Simulation summary

Calculations on Sr₃Ru₂Sn₇ (#65) with r2SCAN yield a states at Fermi level with spin-orbit coupling of 0.60 per eV per atom. Calculations on Ti2MnPt2CuAl2 (P-4m2) with r2SCAN yield a states at Fermi level with spin-orbit coupling of 0.50 per eV per atom and a cohesive energy with spin-orbit coupling of 4.98 eV/atom. Calculations on Ta₃WMo (#12) with r2SCAN yield a states at Fermi level with spin-orbit coupling of 0.76 per eV per atom. Calculations on ErPtSi (#62) with r2SCAN yield a states at Fermi level with spin-orbit coupling of 0.40 per eV per atom. With r2SCAN+rVV10, we obtain for NbRhTe₂ (#14) a states at Fermi level with spin-orbit coupling of 0.33 per eV per atom. With r2SCAN, we obtain for PbEuTeO₆ (#149) a states at Fermi level with spin-orbit coupling of 0.53 per eV per atom. With r2SCAN, we obtain for Re3Pd (P63/mmc) a states at Fermi level with spin-orbit coupling of 0.37 per eV per atom. With r2SCAN, we obtain for Pd₃BiSb (#12) a states at Fermi level with spin-orbit coupling of 0.41 per eV per atom. Calculations on Y₆RuSb₂ (#189) with r2SCAN+rVV10 yield a states at Fermi level with spin-orbit coupling of 0.55 per eV per atom. Calculations on Ti₂RhIr (#123) with r2SCAN yield a states at Fermi level with spin-orbit coupling of 0.96 per eV per atom and a cohesive energy with spin-orbit coupling of 6.10 eV/atom. With r2SCAN, we obtain for YbNiCu₄ (#216) a states at Fermi level with spin-orbit coupling of 1.12 per eV per atom. Calculations on Sc₂Ir₃Ga₅ (#36) with r2SCAN yield a states at Fermi level with spin-orbit coupling of 0.45 per eV per atom.